tetragonal ordered In0.2Ga0.8P (I-4), Sn incorporated on the Ga sublattice (SnGa), 1 of 12 replaced | r²SCAN | a-axis lattice constant 8.820 Å | length of lattice vector c 5.588 Å | ⟨d_NN⟩ (dopant site, 4-fold coordination) 2.556 Å | volume change per atom 2.295 %
orthorhombic La4Pt3Pb (Pmm2) | vdW-DF3-opt1 | calculated band gap E_g 0.00 eV
trigonal Ba3NbTi2O9 (P-3m1), neutral Ti vacancy (VTi), 30-atom supercell | r²SCAN | density of electronic states g(E) within roughly 0.4 eV on either side of the Fermi level 0.602 states/eV per atom
rhombohedral Al2B2P3Sb (R3m) | HSE | calculated band gap E_g 1.24 eV